Calculated properties

crystal	symmetry	case	functional	EA [eV]
Al5P2Sb3	R3m	(11-20) surface, 6.2 Å film	LDA	5.1
(100) ordered Mg$_{0.5}$Zn$_{0.5}$O surface	Pmma, orthorhombic	10.6 Å thick	PBEsol	2.9
potassium mercury tin selenide K$_{2}$HgSnSe$_{4}$	I-42m, tetragonal	(100) surface, 12.0 Å thick	HISS	3.5
Cs2LuAgF6	Fm-3m	(110) surface, 9.7 Å film	r2SCAN	3.1
(001) AgBS$_{2}$ surface	C2/c, monoclinic	11.6 Å thick	LAK	3.9
(100) Al$_{2}$InAs$_{2}$Sb surface	I-4m2, tetragonal	8.5 Å thick	PBEsol	4.1
(010) CdAg$_{2}$GeSe$_{3}$Te surface	Cm, monoclinic	4.2 Å thick	r2SCAN	3.9
calcium lanthanum zirconium oxide CaLa$_{2}$ZrO$_{6}$	R-3, rhombohedral	(11-20) surface, 6.0 Å thick	HISS+SOC	1.4
hafnium tungsten oxide HfWO$_{4}$	I4$_{1}$md, tetragonal	(110) surface, 7.2 Å thick	WC	3.9
Al2BAs3	Imm2	(100) surface, 11.2 Å film	HISS+SOC	4.1
RbScO2	-	(110) film, about 10 Å thick (on the ordered crystal's own axes), with Na for the outermost Rb	HSE06	1.6
(11-20) Sr$_{2}$SbBr surface	R-3m, rhombohedral	11.9 Å thick	PBEsol	3.0